- substitutional Ti on Mo sites at the (114)[1$\bar{1}$0] symmetric tilt grain boundary of C11b-MoSi$_2$, solute on the Mo site 2.1 Å away from the interface plane, boundary area of 0.81 nm² per solute atom: r2SCAN meta-GGA (remark: not checked against measurements) E$_{seg}$ vs. substitutional solute in bulk MoSi$_2$ (E$_{seg}$ < 0: segregation favored) -0.47 eV
- S on the Si site at the coincidence interface between tetragonal MoSi$_2$(110) and Ti-terminated TiN(111), area per solute 0.71 nm², supercell with 4:9 surface cells, rotation angle 0.1°, in-plane strains in TiN of 0.9% and 0.6%: RPBE (remark: not checked against measurements; an idealized interface, with no sites tried inside the TiN) impurity segregation energy at the most favourable site with respect to a substitutional lattice site in bulk MoSi$_2$ (negative = exothermic) -1.18 eV